Simulation summary

| compound | space group | system | method | distance between the W-C neighbours that the load stretches most (at 12.5% tensile strain) [Å] |
|---|---|---|---|---|
| hexagonal CW | P-6m2, #187 | WC structure, uniaxial tensile stress along [0001] superimposed on a constant 8 GPa hydrostatic pressure, stress and strain measured from the pressurized state | r2SCAN meta-GGA | 2.280 |